First-principles data

CoPtPd2Si5 in P3m1 was studied in r2SCAN meta-GGA, where its density equals 7.352 g/cm^3, its average nearest-neighbor distance ⟨dNN⟩ equals 2.347 Å, its unit-cell parameter a equals 3.735 Å, its cell length c equals 11.35 Å and its average nearest-neighbor distance at the 8-coordinate Pd site equals 2.568 Å.
C₁₀H₈BrSb₃O₂ in P2₁/m, monoclinic was studied in r2SCAN+D3(BJ), where its density equals 2.992 g/cm^3, its average nearest-neighbor distance ⟨dNN⟩ equals 1.346 Å, its unit-cell parameter a equals 8.436 Å, its lattice parameter b equals 6.537 Å, its cell length c equals 12.32 Å and its lattice angle β of the conventional cell equals 98.53 degrees.